{"compound": "F12Li3Mg4Tl", "space_group": "Im-3, No. 204", "method": "r2SCAN shifted to the HSE06 gap with spin–orbit coupling", "RI (long-wavelength limit)": 1.52, "ε_∞": 2.32, "real refractive index (589 nm)": 1.54, "Abbe's number": 51, "direct absorption edge (α = 1 μm⁻¹) [eV]": 6.48, "calculated absorption threshold measured from the band-gap energy [eV]": 0.08}
{"compound": "AgCl6Li2Pu", "space_group": "R3, No. 146", "method": "r2SCAN+U", "calculated VBM–CBM gap [eV]": 2.0}